| Formula | Symmetry | Case | Theory | Remark | Result |
|---|---|---|---|---|---|
| amorphous ternary oxide containing indium and zinc in a mole ratio of 1 to 2 | - | O atom (bonded to 2 In and 2 Zn; 3.33 Å from the defect) at an O vacancy holding one H (charge -1; as H on metal; the missing O was bonded to 5 Zn; nearest metals Zn at 1.8 Å, Zn at 1.9 Å, Zn at 2.1 Å, Zn at 2.2 Å and Zn at 2.3 Å) | HSE06 on r²SCAN geometries | such values missed their lab check; a learned potential made the glass; it may ionize in a larger cell; metals trap two of the electrons, and in HSE06 such forms are almost never as stable as charge +1 | quadrupole coupling C_Q of ¹⁷O 0.92 MHz |
| initially bare amorphous InGaZnO4, then with 6.0 HCl per nm² added | - | recoil ejection of Cl from the surface, 1.16 nm² slab at 0 K, Cl launched along the outward normal from 0.59 Å below the top atom, 1 bond to substrate Zn | r²SCAN molecular dynamics | not checked against measurements; the fragment may still share charge with the slab where its flight was stopped; a learned potential made the glass; from the kinematics of one elastic head-on hit from behind, so not a sputtering threshold | minimum He ion energy to give the threshold recoil 13.6 eV; minimum Ne ion energy to give the threshold recoil 5.38 eV; minimum Ar ion energy to give the threshold recoil 5.00 eV; minimum Kr ion energy to give the threshold recoil 5.96 eV; minimum Xe ion energy to give the threshold recoil 7.43 eV; minimum electron energy to give the threshold recoil 74.9 keV |
| Ta2Si | I4/mcm | free-standing 1.6 nm thick (110) film, 15 atomic layers, both faces Ta-terminated and cut 0.75 Å above the next Si layer, 300 K, current along [001] | PBEsol + non-self-consistent spin-orbit coupling on rescaled r²SCAN geometries | not checked against measurements | ballistic conductance per width 11.1 G₀/nm; ballistic conductance per cross-sectional area 0.541 ×10¹⁵ S/m²; ratio to the bulk's ballistic conductance per area 1.67; ratio to the bulk's conductivity (at the same constant relaxation time) 1.21 |
| O vacancy plus H close to the interface between orthorhombic-phase Hf0.5Zr0.5O2(100) and amorphous SiO2 | - | distance from interface 1 into the amorphous SiO2: 1.9 Å | HSE06 | one site in one model; the passivant doesn't stay bonded at the defect; a nearby site is lower; a lower state of another sort isn't counted; this method missed its lab check | transition level above valence band of orthorhombic Hf0.5Zr0.5O2 (+3/+1) 1.72 eV |
| a-In2O3 | - | interstitial H (charge +1) | r2SCAN | not checked against measurements; a learned potential made the glass; without the cell's charged background, about 0.2 eV higher per unit of positive charge; with the core hole its sign may differ; some sites aren't minima in HSE06; some sites include a lasting rearrangement of the glass | initial-state O 1s binding-energy shift (averaged over the O other than a hydroxyl's within 4 Å of the defect, relative to the same atoms without it, mean over 29 sites) 0.09 eV; initial-state O 1s binding-energy shift (averaged over the O other than a hydroxyl's within 4 Å of the defect, relative to the same atoms without it, lowest of 29 sites) -0.07 eV; initial-state O 1s binding-energy shift (averaged over the O other than a hydroxyl's within 4 Å of the defect, relative to the same atoms without it, highest of 29 sites) 0.17 eV |
| pristine monoclinic HfO2(001) | - | etch step *HfBr2 + HBr(g) → *HfBr2-Br + H (on 1 O), where Br is shared with Hf (HBr splitting its H-Br bond; once the site has reacted with 2 HBr), 1.06 nm² surface cell | HSE06-D3(BJ)//r²SCAN+rVV10 | not checked against measurements; the surface is metastable, as it has a lower form | adsorption energy before reaction (negative if bound) -0.39 eV |
| COOH on Ru(0001) with 1.9 preadsorbed MeCp ligands per nm² | - | surface cell area 1.59 nm² | rev-vdW-DF2 | this method missed its lab check on clean surfaces | formation energy (against H2O(g), CH4(g) and H2(g)) 0.85 eV |
| the reaction MoH2Cp2* → MoH2(Cp)* + (Cp)* on Mo(110) precovered with 1.7 (Cp) per nm² | - | 1.75 nm² cell | optB88-vdW//rev-vdW-DF2 | the same calculation in rev-vdW-DF2 missed its lab check on clean surfaces' barriers; the clean surface was searched harder than the layer | energy of the transition state less that on the clean surface, both relative to the gas 0.42 eV |
| amorphous SiO2 with 4.1 F per nm² | - | etch step (*O)2SiF2 + CF4(g) → (*O)SiF3 + *OCF3 (CF4 breaking the Si-O back bond; once the site has reacted with 1 HF), at the Si that starts bonded to F at 1.56, F at 1.57, O at 1.60 and O at 1.60 Å, whose 1.60 Å bond breaks, 1.45 nm² cell | transition-state theory on HSE06-D3(BJ)//r²SCAN+rVV10 | r2SCAN+rVV10 missed its lab check on barriers; one patch of a glass that a learned potential made; one site of one small amorphous model; the surface is metastable, as it has a lower form | log10 of the rate of crossing the barrier in s⁻¹ (from the gas at 1 Torr, per free site, 25 °C) -54.0; log10 of the rate of crossing the barrier in s⁻¹ (from the gas at 1 Torr, per free site, 250 °C) -30.0; log10 of the rate of crossing the barrier in s⁻¹ (from the gas at 1 Torr, per free site, 600 °C) -17.1; log10 of the rate constant of crossing the barrier in s⁻¹ (from the adsorbed state, 25 °C) -46.0; log10 of the rate constant of crossing the barrier in s⁻¹ (from the adsorbed state, 250 °C) -21.2 |
| uncovered Pd(111) substrate | - | recoil ejection of Pd from the surface, primary knock-on atom: outermost Pd with 9 Pd–Pd bonds to the surface, 5.729 eV along the outward normal, 0.79 nm² simulation cell, 0 K, one trajectory | r²SCAN molecular dynamics | - | kinetic energy of the Pd along the normal (at 16.53 fs) 5.33 eV; kinetic energy of the Pd along the normal (at 34.39 fs) 4.62 eV; kinetic energy of the Pd along the normal (at 50.47 fs) 3.87 eV; kinetic energy of the Pd along the normal (at 72.13 fs) 2.84 eV; kinetic energy of the Pd along the normal (at 97.93 fs) 1.91 eV; kinetic energy of the Pd along the normal (at 124.03 fs) 1.31 eV |
| the gas-phase reaction Hf(SiMe3)(OMe)3 → Hf(OMe)3 + SiMe3 | - | - | ωB97M-V//PBE0-D3(BJ) | not checked against measurements | Gibbs energy of reaction at 700 K and 1 bar 139 kJ/mol |
| the reaction SiH3CH3* → SiH2CH3* + H* on Co/Si-terminated CoSi(100) precovered with 3.2 Me-amd per nm² | - | 1.56 nm² cell, Me-amd: N,N'-dimethylacetamidinate | rev-vdW-DF2 | this method missed its lab check on clean surfaces' barriers; it may split as it lands; the layer has a lower arrangement that the search missed | activation barrier from the adsorbed reactant 0.68 eV |